Computed values

formula & system & method & remark & binding energy (positive if bound) relative to interstitial F 5.1 Å into the amorphous HfO2 (Fermi level at the VBM of amorphous In2O3) [eV] & binding energy (positive if bound) relative to interstitial F 5.1 Å into the amorphous HfO2 (Fermi level at mid-gap of amorphous In2O3) [eV] & binding energy (positive if bound) relative to interstitial F 5.1 Å into the amorphous HfO2 (Fermi level at the CBM of amorphous In2O3) [eV] \\
\hline
near-interfacial V_O defect with one F atom added, a-HfO$_{2}$ on a-In$_{2}$O$_{3}$ & 2.0 Å from interface 1 on the amorphous HfO$_{2}$ side & HSE06 & one site in one model; a lower structure may be missing; not checked against measurements & 2.17 & 2.17 & 2.17 \\